We ran optB86b-vdW on an AbC BaC-stacked antiparallel heterobilayer of PtSe2 on HfSe2 (stacking order: bottom → top, anions: uppercase, in-plane lattices: strained to match) (remark: not checked against measurements) and found that its computed VBM–CBM gap is 0.42 eV.
We ran HSE06 on wurtzite-structure Al0.75Sc0.25N with 8.33% of its cation sites occupied by B (stress-free, Al32Sc12B4N48 SQS supercell, one configuration) (remark: this method missed its lab check) and found that its computed VBM–CBM gap (counting any defect levels) is 3.43 eV.
When the perovskite compound SrTiO3 (film orientation: (111), biaxial strain: -0.5%, SG: P-1) is calculated with DD-PBE0 on r2SCAN+rVV10 geometries (remark: not checked against measurements; its symmetry isn't settled), the computed VBM–CBM gap is 3.35 eV.
When polar orthorhombic (Pca21) Hf0.5Zr0.5O2 with Ge on 6.25% of the cation sites ((111) film at +2% biaxial strain, one quasi-random Hf15Zr15Ge2O64 cell, lowest unconstrained path found for polarization reversal in 32 formula units) is calculated with HSE06 on r2SCAN+rVV10 geometries, the computed VBM–CBM gap (at the transition state) is 5.72 eV.